Calculated properties

Q: What does OFR2 give for HfTiNi (space group Pnma)?
A: The formation energy is -0.34 eV/atom.

Q: What does DFT-PBEsol give for ZrHfGaC (space group P3m1, No. 156)?
A: The formation energy is -0.81 eV/atom.

Q: What does hybrid DFT (HSE06) give for FePt2Rh (space group I-4m2, No. 119) (remark: doubtful: it includes the strain energy of another functional's geometry)?
A: The formation energy is -0.35 eV/atom.

Task: estimate the PET-OMat-S (machine-learned potential) result for K2IrBr6 (space group Fm-3m).
Answer: formation energy -1.08 eV/atom

Q: What does PET-MAD-S 1.6 (machine-learned potential) give for InScSe2 (space group C2/m, No. 12)?
A: The formation energy is -1.34 eV/atom.

Task: estimate the hybrid DFT (HSE06) result for ScLu5N6 (space group C2/m, No. 12) (remark: doubtful: it includes the strain energy of another functional's geometry).
Answer: formation energy -1.90 eV/atom

Q: What does hybrid DFT (HSE06) give for TiPdGe (space group P-6m2, No. 187)?
A: The formation energy is -0.75 eV/atom.

Q: What does DFT (r2SCAN) give for BaLuCuAlO5 (space group P4mm, No. 99)?
A: The formation energy is -2.85 eV/atom.

Q: What does DFT-PBEsol give for Ba4Pd4Li3AuZn4 (space group R3m, No. 160)?
A: The formation energy is -0.42 eV/atom.

Q: What does DFT (r2SCAN) give for BaCa3Ni6Cu2 (space group R3m)?
A: The formation energy is -0.02 eV/atom.

Task: estimate the PET-OMat-S (machine-learned potential) result for Hg2Ge2SeS (space group Fmm2, No. 42) (remark: doubtful: it relaxed to a cell whose proportions differ from the given one's by over 8%).
Answer: formation energy -0.15 eV/atom

Task: estimate the r2SCAN-L result for SnMo3SSe7 (space group Pm, No. 6) (remark: doubtful: it includes the strain energy of another functional's geometry).
Answer: formation energy -0.47 eV/atom

Task: estimate the DFT (r2SCAN) result for Ba3Sn2O7 (space group Cmmm).
Answer: formation energy -2.51 eV/atom

Q: What does DFT-PBEsol give for Fe2Pt2Ni7 (space group C2/m, No. 12)?
A: The formation energy is -0.06 eV/atom.

Task: estimate the DFT-PBEsol result for Ta3V3In2 (space group I4mm, No. 107).
Answer: formation energy 0.04 eV/atom

Q: What does PET-MAD-S 1.6 (machine-learned potential) give for Ti3VSiC2 (space group Cmcm)?
A: The formation energy is -0.88 eV/atom.

Task: estimate the hybrid DFT (HSE06) result for CsHfI3 (space group P6_3/mmc, No. 194) (remark: doubtful: it includes the strain energy of another functional's geometry).
Answer: formation energy -1.09 eV/atom

Task: estimate the LAK result for ordered AlSb0.8As0.2 (space group R-3m, No. 166) (remark: doubtful: it includes the strain energy of another functional's geometry).
Answer: formation energy 0.16 eV/atom

Task: estimate the DFT (r2SCAN) result for Sc3AlTe6 (space group R-3).
Answer: formation energy -1.17 eV/atom

Q: What does r2SCAN+rVV10 give for Ge3SeTe2 (space group P3m1, No. 156)?
A: The formation energy is -0.08 eV/atom.

Task: estimate the DFT (LDA) result for VSn4Te10 (space group P-3m1) (remark: doubtful: it includes the strain energy of another functional's geometry).
Answer: formation energy -0.07 eV/atom

Task: estimate the DFT (r2SCAN) result for Ge2TiTe4 (space group C2/m, No. 12).
Answer: formation energy -0.28 eV/atom

Q: What does PET-OMat-S (machine-learned potential) give for Ti3Al3CN5 (space group P3m1)?
A: The formation energy is -1.29 eV/atom.

Q: What does DFT-PBEsol give for GdCoAl2 (space group Cmmm)?
A: The formation energy is -0.46 eV/atom.

Task: estimate the DFT (r2SCAN) result for K3CeP2S8 (space group P2_1/c, No. 14).
Answer: formation energy -1.28 eV/atom

Task: estimate the MACE-MPA-0 (machine-learned potential) result for Ba2SrUO6 (space group R-3, No. 148).
Answer: formation energy -3.24 eV/atom
As measured, Ba2SrUO6 (perovskite type) has a formation enthalpy of -3257.3 kJ/mol (298.15 K, solution calorimetry).

Q: What does MS0 give for CoCr2TiSe6 (space group R3) (remark: doubtful: it includes the strain energy of another functional's geometry)?
A: The formation energy is -0.75 eV/atom.

Task: estimate the AM05 result for Ba4Pd4Li3CuZn4 (space group R3m, No. 160) (remark: doubtful: it includes the strain energy of another functional's geometry).
Answer: formation energy -0.33 eV/atom

Q: What does MACE-MPA-0 (machine-learned potential) give for CsK2OCl (space group P4/mbm, No. 127)?
A: The formation energy is -1.45 eV/atom.

Q: What does DFT (LDA) give for Ca2RuCoSn4 (space group Amm2, No. 38) (remark: doubtful: it includes the strain energy of another functional's geometry)?
A: The formation energy is -0.46 eV/atom.

Q: What does vdW-DF give for W2Pt2S6TeSe (space group Cm, No. 8) (remark: doubtful: it includes the strain energy of another functional's geometry)?
A: The formation energy is -0.35 eV/atom.

Task: estimate the DFT (LDA) result for Cu3Ag (space group P63/mmc) (remark: doubtful: it includes the strain energy of another functional's geometry).
Answer: formation energy 0.09 eV/atom